crystal, space group, system, theory, remark, defect formation energy [eV]
Cs2InCrBr6, "Fm-3m, No. 225", "V_{Br} (q = 0), 30-atom cell, chemical potentials of the pure elements", PBEsol, not the ground state, 2.0
In7PAs4Sb2, "P1, No. 1", "As_{i} (q = 0), 28-atom cell, chemical potentials of the pure elements", PBEsol, doubtful, 2.4